Simulation summary

orthorhombic iridium silicide (IrSi) in Pnma, #62, Au interstitial (Au_i) / PBEsol on r²SCAN geometries (remark: not checked against measurements; it pushes an atom of Ir off its site) / E_sol(Au) vs. bulk Au: 2.76 eV
Co_i in amorphous GeO2, charge +3, Fermi level at mid-gap, mean over cells' lowest sites / PBEsol on r²SCAN geometries (remark: not checked against measurements; a learned potential made the glass) / solution energy with bulk cobalt as the reference state: 3.03 eV / solution energy relative to a free cobalt atom: -2.79 eV
hexagonal niobium boride (NbB2) in P6/mmm, #191, one Cl atom captured by the Nb monovacancy, Cl next to 10 B and 2 Nb, including the vacancy's formation, Cl taken from HCl with release of H2, removed Nb referred to the pure element / RPBE on rescaled r²SCAN geometries (remark: not checked against measurements; the real crystal is probably full of vacancies, unlike this ideal one) / energy of solution ΔE_sol (ZPE not included): 8.53 eV / ΔE_sol (with r2SCAN ZPE correction): 8.53 eV
tetragonal niobium nitride (Nb4N3) in I4/mmm, #139, O interstitial (O_i), most stable site, O takes a site of N and pushes that atom out, O next to 6 Nb, host N displaced off the lattice sites, O taken from O2 gas / DFT-r2SCAN (remark: not checked against measurements; the lowest interstitial has a host atom off its site, which may take a high barrier to reach; in the undisturbed crystal it would dissolve less, bind to vacancies more strongly and perhaps move faster) / energy of solution ΔE_sol (ZPE not included): -2.65 eV / heat of solution with zero-point correction: -2.63 eV